First-principles data

We ran HSE06 ΔSCF on r²SCAN geometries on a Zn atom (neighbours O at 1.97, 2.00, 2.02 and 2.04 Å; nearest metal Ga at 3.03 Å) in amorphous phase of In-Ga-Zn-O with 2:2:1 cation stoichiometry (defect-free quenched configuration #5) (remark: not checked against measurements; a learned potential made the glass) and found that its core-level Zn 2p binding-energy shift (relative to its element's mean in the defect-free film) is 0.13 eV.
When a pseudomorphic Zn overlayer on Nb(100) is calculated with r²SCAN+rVV10, the biaxial misfit strain (positive if stretched) (against bcc (100) at the same volume per atom) is 7.9 %.